Computed values

Compound & Case & Method & Remark & log10(equilibrium coverage) of the molecularly adsorbed species at 250 °C, as a fraction of sites and with reactions neglected \\
\hline
methyl-functionalized amorphous SiO$_{2}$ (model of SiOCH) with 2.8 Si-CH$_{3}$/nm² and 1.4 OH/nm² & acetone adsorbed, A = 1.45 nm², P = 10 Pa & transition-state theory on rev-vdW-DF2//r²SCAN+rVV10 & not checked against measurements; one patch of a glass that a learned potential made; the slab may have a lower form & -5.8 \\